First-principles data

## BaAg2BiS4 in I-42m
r2SCAN+rVV10 results
volume: 25 Å³/atom

## ScTiNb in P4/nmm
r2SCAN results
volume: 20 Å³/atom

## TiMoAuAl in Pmmm
r2SCAN results
volume: 16 Å³/atom

## Sr3AgGa2 in Cmmm
r2SCAN results
volume: 29 Å³/atom

## Rh3Pt in C2/m
r2SCAN results
volume: 14 Å³/atom

## Zn7Ga in Fm-3m
r2SCAN results
volume: 15 Å³/atom

## BaRh2SnSb in P4/nmm
r2SCAN results
volume: 23 Å³/atom

## Cs4La6OsBr13 in P-1
r2SCAN+rVV10 results
volume: 38 Å³/atom

## Mg3Zn2Ga3 in Cmcm
r2SCAN results
volume: 18 Å³/atom

## Mg3PuN4 in P2/c
r2SCAN results
volume: 11 Å³/atom

## Cs3MoReO8 in R3m
r2SCAN results
volume: 22 Å³/atom

## Ag6ZnSn in Amm2
r2SCAN results
volume: 18 Å³/atom

## Rb4NaCd3F12 in Im-3m
r2SCAN results
volume: 17 Å³/atom

## Ce2NbWN6 in P21/c
r2SCAN results
volume: 12 Å³/atom

## Sr2ZnTeS5 in Cmc21
r2SCAN results
volume: 24 Å³/atom

## Cd2Co3O8 in P-1
r2SCAN+U results
volume: 11 Å³/atom

## TlCu2TeSe in I4mm
r2SCAN results
volume: 23 Å³/atom

## Al2SnS4 in Cccm
r2SCAN results
volume: 23 Å³/atom

## TiRhAl5 in P4/mmm
r2SCAN results
volume: 16 Å³/atom

## Mg8CuZn2 in C2/m
r2SCAN results
volume: 19 Å³/atom

## Cs2PdCl2F2 in Cmmm
r2SCAN+rVV10 results
volume: 27 Å³/atom

## ScGaAl in P-6m2
r2SCAN results
volume: 18 Å³/atom

## WPt12Ga3 in P4/mmm
r2SCAN results
volume: 15 Å³/atom

## CoPd3Cu in C2/m
r2SCAN results
volume: 14 Å³/atom